DFT results

HSE06-D3(BJ)//r2SCAN+rVV10 with a ωB97M-V cluster correction predicts that the reaction Cl(g) + H* → HCl(g) (abstraction by a radical) at a surface C atom at a step's edge on vicinal 4H-SiC(0001) surface with bilayer steps and H termination (2.62 nm² cell) (remark: not checked against measurements; other bonds change too) has an adsorption energy of the reactant before it reacts (negative values mean binding) of -0.16 eV, a reaction energy after desorption of the gaseous product, relative to the separated reactants of 0.02 eV, a reaction energy excluding product desorption (separated reactants to adsorbed products) of -0.21 eV and a desorption energy of the volatile product of 0.22 eV.
ωB97M-V//r2SCAN+rVV10 with a CCSD(T) cluster correction predicts that the etch step (*Si)3SiF + H2O(g) → (*Si)2SiF(OH) + *SiH (H2O breaking the Si-Si back bond) on Si(111), with one H on each top Si atom (1.15 nm² cell) (remark: not checked against measurements) has a ΔE_ads before reaction (negative if bound) of -0.20 eV and a product energy with respect to the separated reactants of -0.20 eV.
rev-vdW-DF2//r2SCAN+rVV10 gives the etch step (*N)2(*NH)SnF + HF(g) → (*N)2SnF2···*NH2 (HF adding across the Sn-N back bond (to *NH); Sn in place of the reacting Si atom) on β-phase Si₃N₄ (0001) surface functionalized with NH₂ at 6.0 groups/nm² and NH at 6.0 groups/nm² (1.50 nm² cell) (remark: not checked against measurements) a ΔE_ads prior to reaction (< 0 when bound) of -0.74 eV and an energy of reaction (infinitely separated reactants to product) of -1.11 eV.
RPBE//r2SCAN+rVV10 predicts that the reaction Ge-H* + SiH3(NiPr2) → Ge-SiH3* + HNiPr2 (ligand exchange on a hydrogen-ended surface) on Ge(100)-(2×1), with one H on each dimer atom (1.28 nm² cell) (remark: not checked against measurements) has an adsorption energy of the reactant before it reacts (negative values mean binding) of 0.33 eV, a reaction energy after desorption of the gaseous product, relative to the separated reactants of -0.25 eV, a reaction energy excluding product desorption (separated reactants to adsorbed products) of 0.32 eV and a desorption energy of the volatile product of -0.57 eV.
r2SCAN+rVV10 predicts that the reaction O-AlMe2* + O → O-AlMe(CH2)* + OH (hydrogen abstraction by a radical; following O-H* + AlMe3 → O-AlMe2* + CH4; the grafted Al is bonded to one O and one OH of the surface) on hydroxylated (101) surface of α-cristobalite SiO₂, 4.9 OH nm⁻², all single silanols (1.63 nm² cell) (remark: not checked against measurements) has an adsorption energy of the reactant before it reacts (negative values mean binding) of -0.53 eV, a reaction energy after desorption of the gaseous product, relative to the separated reactants of -0.31 eV, a reaction energy excluding product desorption (separated reactants to adsorbed products) of -0.74 eV and a desorption energy of the volatile product of 0.42 eV.
RPBE//r2SCAN+rVV10 predicts that the reaction H(g) + Cl* → HCl(g) (abstraction by a radical) at a surface Ge atom next to Ge on Si(001)-(2×1)-Cl surface (2.36 nm² cell) (remark: not checked against measurements) has an adsorption energy of the reactant before it reacts (negative values mean binding) of 0.07 eV, a reaction energy after desorption of the gaseous product, relative to the separated reactants of -1.26 eV, a reaction energy excluding product desorption (separated reactants to adsorbed products) of -1.26 eV and a desorption energy of the volatile product of 0.00 eV.
RPBE//r2SCAN+rVV10 predicts that the etch step CH3Cl(g) → CH3 (on 1 O) + Cl (on 2 Hf) (CH3Cl breaking its C-Cl bond) on bare (001) surface of monoclinic HfO₂ (1.06 nm² cell) (remark: not checked against measurements; the surface is metastable, as it has a lower form) has a ΔE_ads before reaction (negative if bound) of -0.07 eV and a product energy with respect to the separated reactants of -0.88 eV.
RPBE//r2SCAN+rVV10 gives the etch step CH2F2(g) → CH2F (on 1 O and 1 Zn) + F (on 1 Zn) (CH2F2 breaking its C-F bond) on wurtzite-phase ZnO (101̄0) surface without adsorbates (1.34 nm² cell) (remark: not checked against measurements) a ΔE_ads prior to reaction (< 0 when bound) of 0.03 eV and an energy of reaction (infinitely separated reactants to product) of -0.89 eV.